DFT results

Compound  System  Method  Remark  Resonance frequency for phonon scattering [THz]
4H-carborundum  point defect Te_C, 4H structure, k site of the C sublattice, defect charge +2  r2SCAN + T-matrix  not checked against measurements; the defect's scattering is probably a little low; a weak resonance can come from the cell's size  3.5